First-principles data

Compound & Space group & Method & Remark & Electron band mass [mₑ] \\
\hline
In2 N5 Sc2 Y1 & No. 160 & PBEsol & - & 0.55 \\
Ga4 Hg1 P4 S1 & No. 160 & HSE06 & - & 0.13 \\
ordered TlCu$_{3}$Se$_{1.5}$S$_{0.5}$ & No. 8 & r²SCAN & doubtful & 0.33 \\
O3 Sb1 Sc1 & No. 160 & HSE06 & - & 0.58 \\
Mg1 Na1 Sb1 & No. 216 & PBEsol & - & 0.09 \\
In4GaP4As & Imm2 & HSE06 & - & 0.08 \\
BaPdO3 & P6322 & PBEsol & doubtful & 1.89 \\
BeZn2S3 & P3m1 & PBEsol+D3 & - & 0.21 \\